First-principles data

We ran BLYP on Ga₂CO [P3m1, no. 156] (remark: doubtful: it includes the strain energy of another functional's geometry) and found that its E_f is -0.50 eV atom⁻¹.

Measurements on InP (F-43m) find a = 5.869 Å (zincblende, table headed low temperature) and a density of 4.784 g/cm³. When cubic indium phosphide [F4̄3m, no. 216] is calculated with PBE, the unit-cell edge length a is 5.959 Å, the ρ is 4.575 g/cm^3, the ⟨d_NN⟩ is 2.580 Å and the mean interatomic distance between phosphorus and its 4 nearest neighbouring atoms is 2.580 Å.

We ran PET-OMat-S (machine-learned potential) on chalcopyrite lithium aluminum telluride and found that its E_f is -0.73 eV atom⁻¹.

When Li4Zn4AsP3 [P-43m] is calculated with PET-OMAD-S (machine-learned potential), the atomic volume is 15.6 A^3/atom.

When NiPtPdAu [Cm, no. 8] is calculated with revPBE (remark: doubtful: it includes the strain energy of another functional's geometry), the excess enthalpy over a mechanical mixture of Pmm2 Pt₂PdAu and Pmm2 Ni₂PdAu is -25.48 meV atom⁻¹.

We ran LDA on a sheet of α-TiNI [Pmmn] (2 layers) and found that its work function φ is 5.56 eV.

In the lab, HfO2 (phase not stated) shows an electron affinity of 2.5 eV. We ran PBE on a (001)-oriented monoclinic hafnia surface [P2₁/c, no. 14] (slab thickness = 10.3 Å) and found that its CBM depth below vacuum is 3.37 eV.

We ran PET-OMAD-S (machine-learned potential) on a (112̄0)-oriented bismuth phosphide surface [R3m, no. 160] (slab thickness = 6.1 Å) and found that its E_surf is 0.75 J/m^2.

We ran PBEsol on WRh₃ [P6₃/mmc, no. 194] and found that its DOS near E_F (about ±0.2 eV) is 0.742 states/eV per atom.

When a (112̄0)-oriented HgCd₂S₂Se surface [P3m1, no. 156] (slab thickness = 8.4 Å) is calculated with HSEsol, the computed smallest valence-to-conduction band gap at the same k-point is 2.057 eV.

We ran PBEsol on a chlorine-for-sulfur substitution (Cl_S) in manganese(II) sulfide [R3̄m, no. 166] (1 out of 14) (remark: doubtful) and found that its net magnetic moment of the simulation cell (spin only) is 0.001 μ_B and its maximum site-projected spin moment is 3.991 μ_B.

We ran PBEsol on a free-standing 2D crystal of ordered GaSe₀.₅S₀.₅ (remark: doubtful) and found that its CBM depth below vacuum is 3.68 eV.

We ran PBEsol on CsKMg2F6 [Fm-3m] and found that its static ε_r is 7.5.

When IrPt₂NiAl₄ [Pmm2, no. 25] is calculated with PBEsol, the DOS near E_F (about ±0.4 eV) is 0.378 states/eV per atom.

We ran PBE on the neutral tellurium vacancy (V_Te) in a sheet of Hf₃S₂Se₂Te₂ (calculated in a cell of 27 atoms) (remark: doubtful) and found that its work function φ is 4.64 eV.

Experimentally, undoped B6As (R-3m) has a band gap of 3.2 eV. We ran PBE on a carbon-for-boron substitution (C_B) (next to 6 B) in icosahedral boron arsenide (B₆As) (1 out of 24) (remark: doubtful) and found that its computed widest DOS gap near the Fermi level E_F is 2.515 eV.